Calculated properties

formula, symmetry, case, method, remark, result
Al1 Au6 Ta1, "P4/mmm, no. 123", lattice fixed to that of TaPt6Al, DFT-r2SCAN, -, lowest optical phonon at the zone centre (negative if imaginary) 67.19 cm⁻¹
As2 K3 Na6 P1, "Immm, no. 71", (010)-plane biaxial strain: +1.5%, PET-OMat-S (machine-learned potential), -, lowest optical phonon at the zone centre (negative if imaginary) 32.09 cm⁻¹
Ta9Sn2Pb, C2/m, -3.6% biaxial strain in the (100) plane, PET-OMAD-S (machine-learned potential), -, lowest optical phonon at the zone centre (negative if imaginary) 68.60 cm⁻¹
Ga3NPSb, P3m1, +2.25% shear strain between [0001] and [11-20], DFT-r2SCAN, -, lowest optical phonon at the zone centre (negative if imaginary) 49.25 cm⁻¹
rutile titanium(IV) oxide, "P42/mnm, no. 136", -, DFT-HSE06, -, lowest optical phonon at the zone centre (negative if imaginary) 76.37 cm⁻¹
As1 Na2 P1 S4, "P1, no. 1", +1% [001] uniaxial strain, DFT-PBEsol, -, lowest optical phonon at the zone centre (negative if imaginary) 56.58 cm⁻¹; mean electronic relative permittivity 5.730; long-wavelength refractive index (mean over directions) 2.394
BaSrFe2O6, Fm-3m, -, HSE12s, -, lowest optical phonon at the zone centre (negative if imaginary) 134.3 cm⁻¹
delta′-niobium(III) nitride, "P63/mmc, no. 194", -, CHGNet 0.3.0 (machine-learned potential), -, lowest optical phonon at the zone centre (negative if imaginary) 114.1 cm⁻¹
Pd1 V5, "Cmmm, no. 65", at p = 3 GPa, DFT-HSE06, -, lowest optical phonon at the zone centre (negative if imaginary) 154.1 cm⁻¹
Cd2 Cs2 Sn1 Te4, "C2/m, no. 12", -1% [100] uniaxial strain, DFT-r2SCAN, -, lowest optical phonon at the zone centre (negative if imaginary) 19.64 cm⁻¹; mean electronic relative permittivity 7.071; long-wavelength refractive index (mean over directions) 2.659
Ir1 Nb1 Zn1, "P-6m2, no. 187", -, DFT-r2SCAN, -, lowest optical phonon at the zone centre (negative if imaginary) 53.90 cm⁻¹
As2 Ba1 Cr1 Ni1, "I-4m2, no. 119", "(100) plane strained biaxially by +3.6%, remaining dimensions unchanged", DFT-r2SCAN, doubtful, lowest optical phonon at the zone centre (negative if imaginary) 65.66 cm⁻¹
Cs1 F6 Fr1 Pb2, "Fm-3m, no. 225", -, DFT-PBEsol, -, lowest optical phonon at the zone centre (negative if imaginary) -61.36 cm⁻¹
Mg2GeO4, Fd-3m, +1.5% uniaxial strain along [001], DFT-PBEsol, -, lowest optical phonon at the zone centre (negative if imaginary) 198.7 cm⁻¹
AuGaSe2, C2, -, DFT-PBEsol, -, lowest optical phonon at the zone centre (negative if imaginary) 49.40 cm⁻¹; mean electronic relative permittivity 10.80; long-wavelength refractive index (mean over directions) 3.286
Mn4 S3 Se1, "Cm, no. 8", -, PET-OMat-S (machine-learned potential), not the ground state, lowest optical phonon at the zone centre (negative if imaginary) 58.84 cm⁻¹